Computed values

r2SCAN meta-GGA gives Ba3Au2Zn2P4 [P-3m1] (-3% biaxial strain in the (0001) plane, other dimensions held) (remark: doubtful) a total energy per atom referenced to zero strain of 24.37 meV atom⁻¹.

DFT (PBEsol) predicts that ordered Sc0.6Ga0.4N [I-4m2, No. 119] (-3.6% biaxial strain in the (001) plane, other dimensions held) has a conduction-band effective mass of 0.82 m0.

rMS-RPBEl predicts that RuCr3V2Mn2 [Pmmm, No. 47] (remark: doubtful) has a formation energy per atom of -0.12 eV atom⁻¹.

PET-OMat-S (machine-learned potential) predicts that Mg2ScAl [I4/mmm] (remark: without LO-TO splitting) has a maximum zone-center phonon frequency (no LO-TO splitting) of 281 cm^-1.